DFT results

r2SCAN+rVV10 run on FePt (001)/InGaP₂ (100) [zincblende (110)] interface, lattice match 3 (remark: this method failed a lab check: work of separation) finished: work of separation = 2.61 J/m²
r2SCAN+rVV10 run on Al(111) on KCl(110) (rock salt structure) (remark: this method failed a lab check: a work of adhesion's change between two substrates) finished: work of separation = 0.290 J/m², work of adhesion (at most twice the metal's surface energy) = 0.294 J/m², contact angle = 136 degrees
r2SCAN+rVV10 run on GaSe/PbI₂ vdW heterojunction finished: binding energy = 9.81 meV/Å², spacing = 3.67 Å, interface dipole = 0.0239 eV
r2SCAN+rVV10 run on P63/mmc Ta2GaC(0001) on P4/nmm WO3(001) (remark: this method failed a lab check: work of separation) finished: work of separation = 2.76 J/m²
r2SCAN+rVV10 run on PdTe (101̄0)/LaSeF (101̄0) interface, lattice match 3 (remark: this method failed a lab check: work of separation) finished: work of separation = 0.297 J/m²
r²SCAN run on orthorhombic MgSc₂O₄ (#62) finished: calculated band gap = 4.59 eV
r²SCAN run on SmCrO4 (I41/amd) finished: formation energy = -2.82 eV/atom
r2SCAN+rVV10 run on ZrSiS/monolayer MoSi₂N₄ contact finished: unrelaxed work of separation = 0.313 J/m², spacing = 3.27 Å, work function of the contact = 4.84 eV, change of vacuum level on adding the sheet = -0.0809 eV
r2SCAN+rVV10 run on Bi₂Se₃ (0001)/InS (010) interface, lattice match 2 finished: work of separation = 0.242 J/m², shortest distance across = 3.38 Å, interface dipole = -0.160 eV
r2SCAN+rVV10 run on Rh (001)/Y₂O₃ (110) (bixbyite type) finished: spacing = 2.22 Å
r2SCAN+rVV10 run on NiAl (110)/Ba₂ZnN₂ (001) interface (remark: this method failed a lab check: work of separation) finished: work of separation = 1.01 J/m²
r²SCAN run on MnAl2Si (P63/mmc) finished: volume = 13.7 Å³/atom
r2SCAN+rVV10 run on PbF₂ (111)/TaON (100) interface finished: work of separation = 1.41 J/m², shortest distance across = 2.04 Å, interface dipole = -1.48 eV
r²SCAN run on Zr contact on ZnS (110) finished: interface energy = -1.47 J/m²
r2SCAN+rVV10 run on BeO (101̄0)/TlBiS₂ (101̄4) interface finished: work of separation = 0.776 J/m², shortest distance across = 2.31 Å, interface dipole = 0.401 eV
r2SCAN+rVV10 run on BaMg₂As₂ (0001)/CaF₂ (111) interface finished: work of separation = 0.499 J/m², shortest distance across = 2.04 Å, interface dipole = 0.836 eV